- Th2Se5 (Pbcn): B3LYP theoretical direct gap Eg^dir 1.99 eV
- titanite-type CaSi2O5: r²SCAN0 theoretical direct gap Eg^dir 8.59 eV